Calculated properties

compound  system  theory  remark  result
methylated amorphous SiO2 (a model of SiOCH), with 2.8 Si-CH3 and 1.4 OH per nm²  isopropoxodimethylaluminium adsorbed, 1.45 nm² cell, gas at 10 Pa  transition-state theory on rev-vdW-DF2//r2SCAN+rVV10  not checked against measurements; one patch of a glass that a learned potential made; the slab may have a lower form  log10 of the equilibrium fractional coverage by the intact molecule, ignoring reactions (250 °C) -9.3
amorphous MoO$_3$ with an OH density of 4.1 nm⁻², as a model of native Mo oxide  MoO2Cl2 adsorbed on a full inhibitor layer of butanethiol (bound by BuSH + OH* → C4H9S* + H2O; 4.1 per nm²), less one molecule per cell,, supercell area 1.46 nm², p$_{gas}$ = 10 Pa  transition-state theory on HSE06-D3(BJ)//r2SCAN+rVV10  not checked against measurements; one patch of a glass that a learned potential made; with estimated vibrations  log10 of the equilibrium fractional coverage by the intact molecule, ignoring reactions (400 °C) -5.8
hydroxylated (-111) surface of monoclinic HfO$_2$ with terminal and bridging OH coverages of 2.3 and 2.3 nm⁻², respectively  HfCl4 adsorbed, supercell area 1.31 nm², p$_{gas}$ = 10 Pa  transition-state theory on r2SCAN+rVV10  not checked against measurements  log10 of the equilibrium fractional coverage by the intact molecule, ignoring reactions (250 °C) 0.0
bare Ru(0001) surface  HfCl4 adsorbed on a full inhibitor layer of ethanethiol (bound by EtSH → C2H5S* + ½ H2; 6.3 per nm²), supercell area 1.57 nm², p$_{gas}$ = 10 Pa  transition-state theory on optB88-vdW//r2SCAN+rVV10  not checked against measurements; with estimated vibrations  log10 of the equilibrium fractional coverage by the intact molecule, ignoring reactions (250 °C) -9.3
bare W(110) surface  pinacolborane adsorbed, supercell area 1.13 nm², p$_{gas}$ = 10 Pa  transition-state theory on optB88-vdW//r2SCAN+rVV10  not checked against measurements  log10 of the equilibrium fractional coverage by the intact molecule, ignoring reactions (250 °C) 0.0
bare Cu(111)  HfCl4 adsorbed on a full inhibitor layer of pyridine (bound by pyridine → C5H4N* + ½ H2; 4.7 per nm²), less one molecule per cell,, 1.48 nm² cell, gas at 10 Pa  transition-state theory on r2SCAN+rVV10  not checked against measurements; it binds more strongly between the inhibitors; rates may be too high at low temperature; with estimated vibrations  log10 of the equilibrium fractional coverage by the intact molecule, ignoring reactions (250 °C) -5.9
amorphous Si3N4 with 4.3 NH2 and 4.3 NH per nm²  p-toluidine adsorbed, 1.16 nm² cell, gas at 10 Pa  transition-state theory on r2SCAN+rVV10  not checked against measurements; one patch of a glass that a learned potential made; the slab has a lower form  log10 of the equilibrium fractional coverage by the intact molecule, ignoring reactions (250 °C) -6.0
amorphous Al$_2$O$_3$ with 7.2 OH/nm²  bis(tert-butylimido)bis(dimethylamido)molybdenum adsorbed on a full inhibitor layer of (dimethylamino)trimethylsilane (bound by SiMe3(NMe2) + H* → SiC3H9* + C2H7N; 2.7 per nm²), supercell area 1.11 nm², p$_{gas}$ = 10 Pa  transition-state theory on ωB97M-V//r2SCAN+rVV10  not checked against measurements; crowded by its periodic images; one patch of a glass that a learned potential made; the slab has a lower form; with estimated vibrations  log10 of the equilibrium fractional coverage by the intact molecule, ignoring reactions (250 °C) -6.6
clean (100) surface of TiN  tricarbonyl(trimethylenemethane)ruthenium adsorbed on a full inhibitor layer of ethanethiol (bound by EtSH → C2H5S* + ½ H2; 5.0 per nm²), less one molecule per cell,, supercell area 1.78 nm², p$_{gas}$ = 10 Pa  transition-state theory on optB88-vdW//r2SCAN+rVV10  not checked against measurements; with estimated vibrations  log10 of the equilibrium fractional coverage by the intact molecule, ignoring reactions (250 °C) -3.9
hydroxylated monoclinic ZrO$_2$(-111) with 4.5 bridging OH nm⁻²  tricarbonyl(trimethylenemethane)ruthenium adsorbed on a full inhibitor layer of bis(dimethylamino)dimethylsilane (bound by SiMe2(NMe2)2 + H* → SiC4H12N* + C2H7N; 2.3 per nm²), less one molecule per cell,, supercell area 1.33 nm², p$_{gas}$ = 10 Pa  transition-state theory on HSE06-D3(BJ)//r2SCAN+rVV10  not checked against measurements; with estimated vibrations  log10 of the equilibrium fractional coverage by the intact molecule, ignoring reactions (250 °C) -3.3
bare Pt(111) surface  bis(dimethylamino)dimethylsilane adsorbed, supercell area 1.07 nm², p$_{gas}$ = 10 Pa  transition-state theory on rev-vdW-DF2//r2SCAN+rVV10  this method missed its lab check on desorption; its electronic state is in doubt  log10 of the equilibrium fractional coverage by the intact molecule, ignoring reactions (250 °C) -2.1